r2SCAN on r2SCAN+rVV10 geometries predicts that a surface N atom (bonded to 3 Al, and to Hf of the adsorbate; 0.2 Å above the adsorbate-free surface's top heavy atom) beside adsorbed HfCp(NMe2)3 (with a ligand detached from its metal) on clean AlN(101̄0) (at a coverage of 0.59/nm²) (remark: partly dissociated, with a bond stretched by over 18%; at best metastable, as a reacted form is lower) has an initial-state Bader charge of N (no core hole) of -2.19 e and a final-state Bader charge of N, including the core-hole charge of -1.67 e.